Computed values

At the LAK level, tetragonal In$_4$AgTa$_5$ (space group P4/mmm, tetragonal) shows an electronic DOS in a window of about ±0.2 eV centered on the Fermi energy of 0.513 states/eV per atom. At the PET-OMat-S (machine-learned potential) level, CuIn4 (space group I41/a) shows a Hill-averaged shear modulus G$_H$ of 7.93 GPa, a modulus of elasticity (Hill average) of 21.92 GPa, a C$_{11}$ of 54.81 GPa, a C$_{12}$ of 18.62 GPa, a C$_{13}$ of 18.59 GPa and a C$_{33}$ of 58.27 GPa. According to vdW-DF2, monoclinic Sn$_2$SiGe$_5$C$_2$ (space group Cm, monoclinic) has an electronic DOS in a window of about ±0.2 eV centered on the Fermi energy of 0.072 states/eV per atom. At the DFT-PBEsol level, hexagonal AuMgP (space group P6$_3$/mmc, hexagonal) shows a ΔH$_f$ of -0.32 eV atom⁻¹. At the DFT-PBEsol level, FePb2TaO6 (space group I4/m) (remark: not the ground state) shows a lowest optical phonon frequency at Γ (imaginary shown as negative) of -69.79 1/cm. According to r2SCAN+rVV10, HP1-SiS2 (space group P21/c) has an effective mass of electrons of 0.65 m0. At the DFT-PBEsol level, orthorhombic Ag$_2$PdS (space group Cmcm, orthorhombic) shows an electronic DOS in a window of about ±0.2 eV centered on the Fermi energy of 0.152 states/eV per atom. At the DFT-HSE06 level, monoclinic Cu$_3$Pt$_2$Co$_2$ (space group C2/m, monoclinic) shows a magnetization M of 0.72 μ_B/atom. At the DFT-PBEsol level, orthorhombic Rh (space group Cmcm, orthorhombic) shows an electronic DOS in a window of about ±0.2 eV centered on the Fermi energy of 1.639 states/eV per atom and an E − E$_{fcc}$ of 106.8 meV atom⁻¹. According to EAM (force field), Ta6PdPt (space group Pm-3) (+1.6% uniaxial strain along [111]) has a strain-induced change in total energy of 1.349 meV atom⁻¹ and a stress along the uniaxial loading direction (positive for tension) of 1.523 GPa. At the DFT-PBEsol level, hexagonal YI$_3$ (space group P6$_3$/m, hexagonal) (cell parameters taken from NpI$_3$) shows a mean nearest-neighbour (NN) spacing of 3.169 angstrom and an Y-site bond length averaged over the 9 nearest neighbours of 3.253 angstrom. At the DFT-PBEsol level, monoclinic PdNb$_2$Ta$_8$ (space group C2/m, monoclinic) (under uniaxial strain of -0.8% in the [010] direction) shows an electronic DOS in a window of about ±0.4 eV centered on the Fermi energy of 0.947 states/eV per atom, a strain-induced change in total energy of 0.660 meV atom⁻¹ and a stress along the uniaxial loading direction (positive for tension) of -1.413 GPa. According to DFT-r2SCAN, Cu4Cd3PbBi4 (space group P-43m) has a crystallographic density D$_x$ of 9.658 g/cm3, a mean nearest-neighbour (NN) spacing of 2.818 angstrom, a lattice parameter a of 6.550 angstrom and a Pb-site bond length averaged over the 4 nearest neighbours of 2.892 angstrom. At the HSE03 level, Pd3AuIn5Sn3 (space group Cm) shows a theoretical E$_{gap}$ of 0.00 eV. At the DFT-r2SCAN level, monoclinic Zn$_2$Cd$_3$MgS$_6$ (space group Cm, monoclinic) shows a theoretical E$_{gap}$ of 2.09 eV. According to DFT-HSE06, rhombohedral CaSrNI (space group R-3m, rhombohedral) has a C$_{33}$ of 91.08 GPa, a C$_{44}$ of 25.29 GPa, a ν (Hill average) of 0.248, an aggregate compressional wave velocity V$_P$ of 4.451 km/s, a speed of sound (shear waves, polycrystal) of 2.576 km/s and a θ$_D$ from the mean sound velocity of 291.8 K. According to r2SCAN+rVV10, Cd3STe2 (space group Imm2) (-1% biaxial strain in the (001) plane) has an effective mass of electrons of 0.10 m0. According to DFT-r2SCAN, monoclinic ZrNaPO$_5$ (space group C2/c, monoclinic) has a ΔH$_f$ of -3.00 eV atom⁻¹. According to DFT-HSE06, monoclinic Mg$_6$Te$_5$Se (space group C2/m, monoclinic) (+3.6% shear deformation between [001] and [010]) has a theoretical smallest direct gap of 1.185 eV, a direction-averaged hole mass m$_h$ (harmonic mean) of 0.321 m0, a strain-induced change in total energy of 3.541 meV atom⁻¹ and a tangential stress of 1.255 GPa. According to DFT-HSE06, monoclinic Cr$_2$CoSe$_4$ (space group C2/m, monoclinic) ((001) in-plane biaxial strain of -1.5%) has a magnetization M of 1.00 μ_B/atom. According to DFT-r2SCAN, BeZn3Se2Te2 (space group Pmm2) has an effective mass of electrons of 0.15 m0. According to rVV10, tetragonal MnMgSi (space group P4/nmm, tetragonal) has a magnetization M of 0.56 μ_B/atom. At the HSE12 level, Tl2CuMnCl6 (space group C2/m) (spins parallel) shows a theoretical E$_{gap}$ of 0.49 eV. At the mBEEF level, tetragonal Am$_2$O$_2$BrCl (space group P4mm, tetragonal) ((100) in-plane biaxial strain of +3%) shows a magnetization M of 2.00 μ_B/atom.